monoclinic CsMnInTe3 (C2/c) by r2SCAN+rVV10 → nearest neighbours (Mn–Te) 2.71 Å, nearest neighbours (In–Te) 2.79 Å, nearest neighbours (Cs–Te) 3.83 Å
trigonal LaMg2N2 (P-3m1) by DFT-r2SCAN → states at the Fermi level 0.26 per eV per atom
monoclinic LaNi8P2 (C2/m) by DFT-r2SCAN → states at the Fermi level 0.59 per eV per atom
orthorhombic Zr2Pd3Pt3 (Pmmm) by DFT-r2SCAN → resistivity times mean free path along worst axis 73.5 ×10⁻¹⁶ Ω m²
Na5IO4Cl2 (Amm2) by DFT-r2SCAN → mean Bader charge (Na) 0.88 e, mean Bader charge (I) 2.54 e, mean Bader charge (Cl) -0.88 e, mean Bader charge (O) -1.29 e
hexagonal V3GaC2 (P6_3/mmc) by DFT-r2SCAN → elastic constant (C11) 417 GPa, elastic constant (C12) 97.8 GPa, elastic constant (C13) 134 GPa, elastic constant (C33) 374 GPa, elastic constant (C44) 161 GPa
tetragonal CaCoIrP2 (I-4m2) by DFT-r2SCAN → elastic constant (C11) 264 GPa, elastic constant (C12) 72.0 GPa, elastic constant (C13) 65.3 GPa, elastic constant (C33) 162 GPa, elastic constant (C44) 88.3 GPa, elastic constant (C66) 61.9 GPa
cubic Ta6PtAl (Pm-3) by DFT-r2SCAN (remark: metallic, and in good metals electrons carry most of the heat) → bulk over shear modulus 2.03, longitudinal sound speed 4.77 km/s, transverse sound speed 2.60 km/s, mean sound speed 2.90 km/s, Debye temperature 334 K, minimum lattice thermal conductivity 0.83 W/(m K)